When tetragonal Zr4CoIrPt2Cu4Al4 (I-42m, no. 121) is calculated with vdW-DF-C09 (remark: doubtful: it includes the strain energy of another functional's geometry), the energy of mixing from Zr2IrPtCu2Al2 and Zr2CoPtCu2Al2 in the P-4m2 structure is -3.754 meV/atom.